crystal; symmetry; system; theory; remark; result
quartz-type germanium(IV) oxide; -; point defect P_{O}; r²SCAN with HSE06 band edges; this method missed its lab check on levels; "zero phonon line (hole capture at charge -1) 4.22 eV; relaxation energy (hole capture at charge -1) 1.13 eV; mean phonon energy (hole capture at charge -1) 49 meV; lower bound on the Huang Rhys factor (hole capture at charge -1) 23.4; classical barrier to nonradiative capture (hole capture at charge -1) 2.10 eV; emission width at 300 K (hole capture at charge -1) 0.64 eV"
the aqueous equilibrium [Sb(OH)4]⁻ + C3H4O4 ⇌ [Sb(C3H2O4)(OH)2(H2O)]⁻ + H2O; -; ligand, in any protonation state: malonate; ωB97M-V/C-PCM//B3LYP-D4 with no outer waters; not checked against measurements, and ωB97M-V/SMD's mean absolute error on binding constants is 8.1 log units; log10 of the equilibrium constant at 25 °C 9.6
methylated amorphous SiO2 (a model of SiOCH), with 2.8 Si-CH3 and 1.4 OH per nm²; -; dimethylbis(methylcyclopentadienyl)hafnium adsorbed, 1.45 nm² cell, gas at 10 Pa; transition-state theory on optB88-vdW//r²SCAN+rVV10; "not checked against measurements; one patch of a glass that a learned potential made; the slab may have a lower form"; log10 of the equilibrium fractional coverage by the intact molecule, ignoring reactions (250 °C) -4.9
clean W(110); -; "tetrakis(tert-butoxo)hafnium adsorbed on a full inhibitor layer of acetylacetone (enol) (bound by Hacac → C5H7O2* + ½ H2; 2.7 per nm²), 1.48 nm² supercell"; r²SCAN+rVV10; -; "shortest distance from the molecule's H to an inhibitor's H 2.24 Å; height of the precursor's Hf above the undisturbed layer's top heavy atom 3.7 Å; net Bader charge of the adsorbed molecule 0.01 e"
H loss from cyclic CH(SiH)CHCHCHCH* to cyclic CH(Si)CHCHCHCH* and adsorbed H on Si-terminated Mo3Si(110); -; -; rev-vdW-DF2; -; "Si-H distance in the transition state (breaking bond) 2.39 Å; magnitude of the transition state's imaginary frequency (rigid slab) 429 cm-1; net Bader charge on the adsorbate in the transition state -0.27 e; zero-point correction to the forward barrier -0.07 eV"
antipolar orthorhombic (Pbca) Hf0.5Zr0.5O2 doped with 6.25 cat.% Mg, charge-compensated by oxygen vacancies on 3.12% of the O sites; -; unstressed, disorder represented by a single Hf15Zr15Mg2O62 quasirandom cell; r²SCAN+rVV10; not checked against measurements; "shortest edge of the pseudocubic cell 5.016 Å; middle edge of the pseudocubic cell 5.090 Å; longest edge of the pseudocubic cell 5.199 Å"
non-crystalline In–Ga–Zn oxide with [In]:[Ga]:[Zn] = 1:1:2; -; Ga atom (bonded to 4 O at 1.78 to 1.93 Å), pristine structure from quench run 5; r²SCAN with semicore states; "such values missed their lab check; a learned potential made the glass"; quadrupole coupling C_Q of ⁷¹Ga -26.1 MHz
Al (aluminium); -; Zn_{Al}–V_{Al} center, ground-state configuration along the migration path; DFT (PBEsol); "a rival form or path lies close; this method missed its lab check"; "lowest principal value of the elastic dipole (positive if it expands the crystal) -3.9 eV; middle principal value of the elastic dipole (positive if it expands the crystal) -3.3 eV; highest principal value of the elastic dipole (positive if it expands the crystal) -3.3 eV"
clean Ir(111); -; Cl atom (bonded to Ti) of intact adsorbed TiCl4, θ = 0.98 nm⁻²; r²SCAN ΔSCF on r²SCAN+rVV10 geometries; not checked against measurements; "core-level Cl 2p3/2 binding-energy shift (relative to Cl bonded to Ti in gaseous TiCl4, after adding the adsorbate-free surface's work function) -2.71 eV; initial-state part of the Cl 2p3/2 shift (relative to Cl bonded to Ti in gaseous TiCl4, after adding the adsorbate-free surface's work function) -0.65 eV; final-state (screening) part of the Cl 2p3/2 shift (relative to Cl bonded to Ti in gaseous TiCl4, after adding the adsorbate-free surface's work function) -2.06 eV"
the transition state of the gas-phase silylation SiH3N(CH3)2 + SiH4 → Si2H6 + HN(CH3)2; -; singlet path; ωB97X-D3(BJ); -; "H-N distance (forming bond) 1.11 Å; H-N Mayer bond order (forming bond) 0.65"
CH2-bridged OSG (SiCOH) with CH2 at 25% of the bridging sites (modeled as Si32C16O48H32); -; reaction Si-O + H2 → Si-H + H-O of one molecule with one Si-O bond, attack on Si bonded to 4 O, cleaving one typical 1.63 Å bond to O that bridges 2 Si at 128°; r²SCAN+rVV10; "this method missed its lab check on reaction energies; the glass is a bond-switching model"; "free energy of reaction (each gas at 1 bar, 25 °C) 2.43 eV; free energy of reaction (each gas at 1 bar, 400 °C) 2.90 eV; free energy of reaction (each gas at 1 bar, 900 °C) 3.53 eV"
Y3Rh3Ga8; Immm, no. 71; crystal structure from r²SCAN, cell edges a, b, c in order of increasing length; LAK; -; "ballistic conductance per area (across the (001) plane) 0.269 ×10¹⁵ S/m²; ballistic conductance per area (across the (100) plane) 0.390 ×10¹⁵ S/m²; ballistic conductance per area (across the (010) plane) 0.412 ×10¹⁵ S/m²; ballistic conductance per area (across the (110) plane) 0.396 ×10¹⁵ S/m²; ballistic conductance per area (across the (101) plane) 0.387 ×10¹⁵ S/m²; ballistic conductance per area (across the (011) plane) 0.373 ×10¹⁵ S/m²"
Si (elemental silicon); -; point defect Zn_{Si}, charge 0, spin 1, about C3v symmetry, nucleus: Si with 4 Si at 2.35 to 2.36 Å, 6.01 Å from the atom with the most spin, mean of 3 alike; hybrid DFT (HSE06); "the ground state is unsure; sensitive to the k-mesh; the isotropic part lacks core polarization"; "isotropic ²⁹Si hyperfine coupling a -3.78 MHz; axial ²⁹Si hyperfine coupling b (A∥ = a + 2b) -1.72 MHz"
gas-phase reaction BH2(NH2) → BH2 + NH2; -; -; a collision-limit estimate on ωB97M(2)//PBE0-D3(BJ); not checked against measurements; "log10 of an upper bound on the high-pressure rate constant in s⁻¹ (200 °C) -47.4; log10 of an upper bound on the high-pressure rate constant in s⁻¹ (300 °C) -35.9; log10 of an upper bound on the high-pressure rate constant in s⁻¹ (400 °C) -27.8"
antipolar orthorhombic (Pbca) HfO2 doped with 3.12 cat.% Sr, charge-compensated by oxygen vacancies on 1.56% of the O sites; -; -2% biaxial strain relative to the polar phase's (001) plane, lowest-energy orientation for this phase, one Hf31SrO63 SQS cell; DFT (r2SCAN); not checked against measurements; energy relative to the polar Pca21 film -46.8 meV per formula unit
reaction CH3CF2CH3(g) + e⁻ → CH3CFCH3⁺(g) + F(g) + 2e⁻; -; parent molecule: 2,2-difluoropropane; r²SCAN-D4//ωB97X-D3(BJ); -; thermochemical threshold energy at 0 K 12.16 eV
InGaZnO4 (amorphous, low density, 4.75 g/cm³); -; Ga atom (bonded to 4 O at 1.81 to 1.95 Å), pristine structure from quench run 1; LAK on r²SCAN geometries; "such values missed their lab check; a learned potential made the glass"; quadrupole coupling C_Q of ⁷¹Ga 24.9 MHz
β-gallium sesquioxide; -; V_{O}–V_{O} center, at O sites with 3 Ga neighbors (average 1.91 Å) and 3 Ga neighbors (average 1.87 Å), spin moment 0 μB in the +2 charge state and 1 μB in the +1 charge state; DD-r²SCAN; "one charge is never the lowest (negative U); the host also self-traps holes; such values missed their lab check"; emission width at 0 K (hole capture at charge +1) 0.48 eV
bare RuAl(110); -; "O atom (bonded to C, and to Ru of the surface; one of 3 alike) of intact adsorbed dicobalt hexacarbonyl tert-butylacetylene, coverage 1.00 per nm²"; PBEsol ΔSCF on r²SCAN+rVV10 geometries; "its lab check passed, but had no case like this; at best metastable, as a reacted form is lower"; core-level O 1s binding energy (from the Fermi level, calibrated to one measured line) 531.04 eV
AlHCp adsorbed on Al/Ni-terminated NiAl(110); -; -; RPBE//rev-vdW-DF2; "the same calculation in rev-vdW-DF2 missed its lab check; some starts fell apart, so it may be short-lived"; formation energy (against Al(s), CH4(g) and H2(g)) 6.00 eV
hafnon (hafnium(IV) silicate); -; point defect C_{i}, ground-state configuration along the migration path; DFT (PBEsol); "a rival form or path lies close; not checked against measurements"; "relaxation volume (charge -2, Fermi level at the valence band top) 9.9 Å³; relaxation volume (charge -2, Fermi level at the conduction band bottom) 2.6 Å³"
Ge (germanium); -; point defect Hg_{Ge}, defect charge -2, lattice constants taken from experiment; DFT (r2SCAN); "such values missed their lab check; one k-point can split like atoms by about 0.3 eV"; "initial-state Ge 2p binding-energy shift from the perfect crystal (mean over 3 atoms 2.5 Å from the defect's centre, the lower in value of 2 sorts there) -1.01 eV; initial-state Ge 2p binding-energy shift from the perfect crystal (one atom 2.5 Å from the defect's centre, the higher in value of 2 sorts there) -0.95 eV; initial-state Ge 2p binding-energy shift from the perfect crystal (mean over 11 atoms 4.0 Å from the defect's centre) -0.49 eV"
bare MgO(100); -; "surface O atom (bonded to 4 Mg, and to W of the adsorbate; 0.5 Å above the adsorbate-free surface's top heavy atom) beside intact adsorbed WF6, coverage 0.71 per nm²"; HSE06 ΔSCF on r²SCAN+rVV10 geometries; "its lab check passed, but had no case like this; a bond of the surface opens; less sure, as electrons probably drifted into a level that the hole pulls down"; "core-level O 1s binding energy (from the vacuum level of the adsorbate-free surface, calibrated to one measured line) 535.58 eV; core-level O 1s binding-energy shift (relative to the substrate's own line) 1.88 eV"
CCHC adsorbed on Ru(0001) with an O precoverage of 3.9 nm⁻²; -; surface cell area 1.02 nm²; r²SCAN+rVV10//rev-vdW-DF2; the same calculation in rev-vdW-DF2 missed its lab check on clean surfaces; "formation energy (against CH4(g) and H2(g)) 4.27 eV; change in adsorption energy from the clean surface (positive if weaker) 0.67 eV"